With rev-vdW-DF2, we obtain for an ordered monolayer of the carboxylic acid C12H22O2 (R-COOH → RCOO* + H*, R = undec-10-enyl, H* on a surface anion) on bare GaN(101̄0) surface (3.04 molecules/nm², 1 per cell) a count of tail torsion angles in the gauche state of 0 per cell, an average number of molecule–surface bonds of 2 per molecule and an average O–Ga bond length (molecule–surface) of 1.99 Å.

Calculations on an ordered monolayer of the phosphonic acid C10H6F17O3P (R-PO(OH)2 → RPO3H* + ½ H2, R = 1H,1H,2H,2H-perfluorodecyl) on bare Ti(0001) (3.37 molecules per nm², 1 per cell) with rev-vdW-DF2 (remark: r2SCAN+rVV10's magnetism here may be an artefact; a packing with broken molecules is lower, so the layer may not last; without spin, though the layer may be magnetic) yield a count of tail torsion angles in the gauche state of 0 per cell, an average number of molecule–surface bonds of 6 per molecule and an average O–Ti bond length (molecule–surface) of 2.30 Å.

Calculations on an ordered monolayer of the carboxylic acid C19H38O2 (R-COOH → RCOO* + ½ H2, R = octadecyl) on bare ZrN(100) surface (3.82 molecules/nm², 2 per cell) with rev-vdW-DF2 yield a count of tail torsion angles in the gauche state of 0 per cell, an average number of molecule–surface bonds of 2 per molecule and an average O–Zr bond length (molecule–surface) of 2.21 Å.

With rev-vdW-DF2, we obtain for an ordered monolayer of the thiol C12H23F3S (R-SH → RS* + ½ H2, R = 12,12,12-trifluorododecyl) on bare Ir(111) substrate (3.14 molecules/nm², 1 per cell) a count of tail torsion angles in the gauche state of 0 per cell, an average number of molecule–surface bonds of 2 per molecule and an average S–Ir bond length (molecule–surface) of 2.35 Å.

Calculations on an ordered monolayer of the sulfonic acid C18H38O3S (R-SO3H → RSO3* + ½ H2, R = octadecyl) on bare Ta(110) substrate (3.72 molecules/nm², 2 per cell) with rev-vdW-DF2 yield a count of tail torsion angles in the gauche state of 0 per cell, an average number of molecule–surface bonds of 2.5 per molecule and an average O–Ta bond length (molecule–surface) of 2.20 Å.

With rev-vdW-DF2, we obtain for an ordered monolayer of the phosphonic acid C6H6F9O3P (R-PO(OH)2 → RPO3H* + ½ H2, R = 1H,1H,2H,2H-perfluorohexyl) on bare RuAl(110) surface (3.19 molecules/nm², 2 per cell) (remark: r2SCAN+rVV10's magnetism here may be an artefact) a count of tail torsion angles in the gauche state of 0 per cell, an average number of molecule–surface bonds of 2 per molecule, an average O–Ru bond length (molecule–surface) of 2.21 Å and an average O–Al bond length (molecule–surface) of 1.91 Å.

With rev-vdW-DF2, we obtain for an ordered monolayer of the thiol C10H5F17S (R-SH → RS* + ½ H2, R = 1H,1H,2H,2H-perfluorodecyl) on bare Cu(110) substrate (2.79 molecules/nm², 1 per cell) (remark: without the metal adatoms that real thiolates bind) a count of tail torsion angles in the gauche state of 0 per cell, an average number of molecule–surface bonds of 2 per molecule and an average S–Cu bond length (molecule–surface) of 2.25 Å.

Calculations on an ordered monolayer of the thiol C11H24S (R-SH → RS* + H*, R = undecyl, H* on a surface anion) on clean wurtzite ZnO(101̄0) slab (3.98 molecules/nm², 2 per cell) with rev-vdW-DF2 yield a count of tail torsion angles in the gauche state of 0 per cell, an average number of molecule–surface bonds of 1.5 per molecule and an average S–Zn bond length (molecule–surface) of 2.34 Å.

With rev-vdW-DF2, we obtain for an ordered monolayer of the carboxylic acid C13H23F3O2 (R-COOH → RCOO* + ½ H2, R = 12,12,12-trifluorododecyl) on bare Rh(111) (4.6 molecules per nm², 2 per cell) a count of tail torsion angles in the gauche state of 0 per cell, an average number of molecule–surface bonds of 2 per molecule and an average O–Rh bond length (molecule–surface) of 2.08 Å.